Computed values

* Si4GeSn3 (space group Pmm2), under 1 GPa: r2SCAN lowest zone-center optical phonon frequency (negative if imaginary) 67.80 cm-1
* W2Mo2S7Se (space group P3m1), (0001) plane strained biaxially by +1.5%: rVV10 lowest zone-center optical phonon frequency (negative if imaginary) 16.37 cm-1
* WMo2Ni (space group I4/mmm): PET-OMat-S (machine-learned potential) lowest zone-center optical phonon frequency (negative if imaginary) 136.2 cm-1
* TlHSe (space group I4mm): rev-vdW-DF2 lowest zone-center optical phonon frequency (negative if imaginary) -28.87 cm-1
* In2Al5As4Bi3 (space group R3m), uniaxially strained by +1.6% along [1-100]: r2SCAN lowest zone-center optical phonon frequency (negative if imaginary) 18.34 cm-1
* rhombohedral KNbO3 (space group R3m), (11-20) plane strained biaxially by +2.4%: PBEsol lowest zone-center optical phonon frequency (negative if imaginary) 154.1 cm-1, orientation-averaged phonon thermal conductivity at 300 K 6.744 W/(m K), in-plane (⊥ c) lattice thermal conductivity at 300 K 7.066 W/(m K), κL,c(300 K) 6.101 W/(m K), directionally averaged lattice thermal conductivity at 300 K without isotope scattering 6.775 W/(m K) [lab value: unstrained KNbO3 (orthorhombic, Amm2): thermal conductivity = 4 W/(m K)]
* CuAu-ordered GaAlN2 (space group P-4m2): PBEsol lowest zone-center optical phonon frequency (negative if imaginary) 251.5 cm-1, orientation-averaged phonon thermal conductivity at 300 K 132.3 W/(m K), in-plane (⊥ c) lattice thermal conductivity at 300 K 144.9 W/(m K), directionally averaged lattice thermal conductivity at 300 K without isotope scattering 141.0 W/(m K)
* WSe3 (space group Pm-3m), (001) plane strained biaxially by +2.4%: PET-OMAD-S (machine-learned potential) lowest zone-center optical phonon frequency (negative if imaginary) -73.96 cm-1
* Nb3P2 (space group P4/mbm): MACE-MPA-0 (machine-learned potential) lowest zone-center optical phonon frequency (negative if imaginary) 89.15 cm-1
* CaZnO2 (space group P3_121): rigid-ion Morse (force field) lowest zone-center optical phonon frequency (negative if imaginary) -56.73 cm-1
* Sr2IrRuFe2Si4 (space group C222): r2SCAN (remark: doubtful) lowest zone-center optical phonon frequency (negative if imaginary) 118.1 cm-1
* In4Ga2P3As3 (space group Pmm2): PET-MAD-S 1.6 (machine-learned potential) lowest zone-center optical phonon frequency (negative if imaginary) 44.76 cm-1, orientation-averaged phonon thermal conductivity at 300 K 17.11 W/(m K), directionally averaged lattice thermal conductivity at 300 K without isotope scattering 17.22 W/(m K)
* SrN6 (space group Fddd), under 7.5 GPa: PBEsol lowest zone-center optical phonon frequency (negative if imaginary) -65.18 cm-1
* Zn5S2Te3 (space group I-4m2): r2SCAN lowest zone-center optical phonon frequency (negative if imaginary) 46.18 cm-1, orientation-averaged phonon thermal conductivity at 300 K 8.774 W/(m K), in-plane (⊥ c) lattice thermal conductivity at 300 K 10.20 W/(m K), directionally averaged lattice thermal conductivity at 300 K without isotope scattering 9.023 W/(m K)
* Cu3Au2Sn (space group C2/m), -2% biaxial strain in the (010) plane: PET-OMAD-S (machine-learned potential) lowest zone-center optical phonon frequency (negative if imaginary) 69.38 cm-1
* KSrRhF6 (space group P312), +1.5% biaxial strain in the (11-20) plane: r2SCAN+D3(BJ)-ATM lowest zone-center optical phonon frequency (negative if imaginary) -57.40 cm-1, ε∞ (isotropic average) 2.279, long-wavelength refractive index n∞ averaged over polarisation directions 1.510
* Li2AlInSe4 (space group I-4): r2SCAN+D4 lowest zone-center optical phonon frequency (negative if imaginary) 71.45 cm-1, ε∞ (isotropic average) 4.997, long-wavelength refractive index n∞ averaged over polarisation directions 2.235, linear birefringence (e-ray index minus o-ray index) 0.061
* cubic CsCdCl3 (space group Pm-3m): LDA lowest zone-center optical phonon frequency (negative if imaginary) 48.69 cm-1
* Ga5AlP3N3 (space group P3m1): PET-MAD-S 1.6 (machine-learned potential) lowest zone-center optical phonon frequency (negative if imaginary) 57.37 cm-1
* Au3Ag2 (space group C2/m), under 2 GPa: PBEsol lowest zone-center optical phonon frequency (negative if imaginary) 67.12 cm-1
* Au4H4SeS3 (space group Cm), (100)-plane biaxial strain: -2.4%, cell clamped out of plane: rVV10 lowest zone-center optical phonon frequency (negative if imaginary) 39.23 cm-1
* Ag4IrCu (space group I422), in the Mg4IrCu lattice: PBEsol lowest zone-center optical phonon frequency (negative if imaginary) 32.38 cm-1
* La4Ga2Pb3Ge3 (space group C2): PET-OMAD-S (machine-learned potential) lowest zone-center optical phonon frequency (negative if imaginary) -45.60 cm-1
* Al2GeS (space group I-42d), (110) plane strained biaxially by -1.5%: PBE0+SOC lowest zone-center optical phonon frequency (negative if imaginary) 98.12 cm-1
* MgGa2HfO6 (space group R3), uniaxially strained by -1.2% along [11-20]: r2SCAN lowest zone-center optical phonon frequency (negative if imaginary) 143.8 cm-1, ε∞ (isotropic average) 3.929, long-wavelength refractive index n∞ averaged over polarisation directions 1.982
* ScInAl2N4 (space group R-3m): PET-OMAD-S (machine-learned potential) lowest zone-center optical phonon frequency (negative if imaginary) 112.9 cm-1
* CoB (space group Pnma), (010) plane strained biaxially by -1.5%: MACE-MPA-0 (machine-learned potential) lowest zone-center optical phonon frequency (negative if imaginary) 180.8 cm-1
* ScCuSi (space group P6_3/mmc): PET-MAD-S 1.6 (machine-learned potential) lowest zone-center optical phonon frequency (negative if imaginary) -118.0 cm-1
* Sc3Sn (space group P6_3/mmc): HSE06 lowest zone-center optical phonon frequency (negative if imaginary) 109.7 cm-1
* ZrSe2Br2 (space group C2/m), (001)-plane biaxial strain: -3.6%, cell clamped out of plane: MACE-MPA-0+D3(BJ) (machine-learned potential) lowest zone-center optical phonon frequency (negative if imaginary) 59.00 cm-1
* Hf2ZrTi3N6 (space group C2/m), -0.8% uniaxial strain along [100]: r2SCAN lowest zone-center optical phonon frequency (negative if imaginary) 85.02 cm-1
* SrPt2Al9 (space group P6/mmm): PBEsol lowest zone-center optical phonon frequency (negative if imaginary) -102.4 cm-1